Crystal  Case  Functional  Remark  Largest void radius r_void to the nearest atomic center at ε = 21% [Å]  Greatest lateral slip between neighboring atoms at 21% applied strain [Å]
the (0001) twin boundary in WC-type TaN  pulled along its normal at 0 K with the lateral lattice held, 16-site bicrystal 2.9 Å across at its narrowest with boundaries 11 Å apart, 520 eV cutoff, strain counted from the clean bicrystal's length  r2SCAN meta-GGA  not fully relaxed  2.3  0.1
Σ3 symmetric tilt grain boundary in fcc Au with boundary plane (111) and tilt axis [1-10]  strained perpendicular to the boundary plane at 0 K, in-plane lattice constants frozen, 12-site cell, smallest lateral dimension 2.9 Å, interboundary distance 14 Å, ENCUT 450 eV, strain from the clean-bicrystal length  r2SCAN meta-GGA  not fully relaxed  2.4  1.8